Simulation summary

r2SCAN+rVV10 run on Np2Cl8F in P-1, No. 2, neptunium-237 Mössbauer spectra finished: isomer shift against NpAl2 (Np) = -13 mm/s
r2SCAN meta-GGA run on Mg4NiPt5 in P4/mmm, No. 123 finished: reflectance (450 nm) = 57 %, reflectance (550 nm) = 60 %, reflectance (633 nm) = 64 %, reflectance (650 nm) = 64 %